DFT results

According to dielectric-dependent PBE0, GaN covered by a-Si<sub>0.9</sub>Ba<sub>0.1</sub>O<sub>1.63</sub>N<sub>0.18</sub> (remark: a learned potential made the glass) has a calculated gate dielectric bandgap of 7.302 eV.
According to dielectric-dependent PBE0, Si<sub>3</sub>Ge covered by a-Ga<sub>2</sub>O<sub>3</sub> (remark: a learned potential made the glass; this method failed its lab check) has a calculated gate dielectric bandgap of 4.686 eV.
At the dielectric-dependent PBE0 level, Si covered by a-Ge<sub>0.6</sub>Al<sub>0.4</sub>O<sub>1.8</sub> (remark: a learned potential made the glass; this method failed its lab check) shows a calculated gate dielectric bandgap of 6.662 eV.
According to dielectric-dependent PBE0, GaN covered by a-Mg<sub>0.9</sub>Hf<sub>0.1</sub>O<sub>1.1</sub> (remark: a learned potential made the glass) has a calculated gate dielectric bandgap of 5.853 eV.
According to dielectric-dependent PBE0, 4H-SiC covered by a-Y<sub>0.8</sub>Ga<sub>0.2</sub>O<sub>1.5</sub> (remark: a learned potential made the glass) has a calculated gate dielectric bandgap of 5.535 eV.
At the dielectric-dependent PBE0 level, 4H-SiC covered by a-AlNdO<sub>3</sub> (remark: a learned potential made the glass; 4f levels left out) shows a calculated gate dielectric bandgap of 6.086 eV.
According to dielectric-dependent PBE0, amorphous Ga0.6Zr0.4O1.7 on Si3Ge (remark: a learned potential made the glass; this method failed its lab check) has a calculated gate dielectric bandgap of 5.289 eV.
At the dielectric-dependent PBE0 level, 4H-SiC covered by a-Ba<sub>2</sub>Nd<sub>2</sub>O<sub>5</sub> (remark: a learned potential made the glass; 4f levels left out) shows a calculated gate dielectric bandgap of 4.133 eV.
At the dielectric-dependent PBE0 level, 1L WSe<sub>2</sub> covered by a-Hf<sub>0.8</sub>Al<sub>0.2</sub>O<sub>1.38</sub>N<sub>0.35</sub> (remark: a learned potential made the glass; this method failed its lab check) shows a calculated gate dielectric bandgap of 4.872 eV.
At the dielectric-dependent PBE0 level, 4H-SiC covered by a-Ta<sub>2</sub>O<sub>5</sub> (remark: a learned potential made the glass) shows a calculated gate dielectric bandgap of 5.679 eV.
At the dielectric-dependent PBE0 level, amorphous HfO2 on InSb (remark: a learned potential made the glass; this method failed its lab check) shows a calculated gate dielectric bandgap of 6.233 eV.
According to dielectric-dependent PBE0, Si covered by a-Al<sub>2</sub>O<sub>3</sub> (remark: a learned potential made the glass; this method failed its lab check) has a calculated gate dielectric bandgap of 7.250 eV.
According to dielectric-dependent PBE0, 1L MoTe<sub>2</sub> covered by a-La<sub>0.7</sub>Al<sub>0.3</sub>O<sub>0.91</sub>N<sub>0.39</sub> (remark: a learned potential made the glass; this method failed its lab check) has a calculated gate dielectric bandgap of 3.616 eV.
At the dielectric-dependent PBE0 level, 4H-SiC covered by a-La<sub>0.8</sub>Si<sub>0.2</sub>O<sub>0.97</sub>N<sub>0.42</sub> (remark: a learned potential made the glass) shows a calculated gate dielectric bandgap of 3.724 eV.
At the dielectric-dependent PBE0 level, 4H-SiC covered by a-Si<sub>0.6</sub>Zn<sub>0.4</sub>O<sub>1.6</sub> (remark: a learned potential made the glass) shows a calculated gate dielectric bandgap of 7.017 eV.
According to dielectric-dependent PBE0, 4H-SiC covered by a-Ho<sub>0.7</sub>Si<sub>0.3</sub>O<sub>1.65</sub> (remark: a learned potential made the glass; 4f levels left out) has a calculated gate dielectric bandgap of 6.366 eV.